According to RPBE//rev-vdW-DF2, CHCHC adsorbed on Sc/Si-terminated ScSi(010) (axes c < a < b) (remark: the same calculation in rev-vdW-DF2 missed its lab check) has a formation energy (against CH4(g) and H2(g)) of 4.30 eV.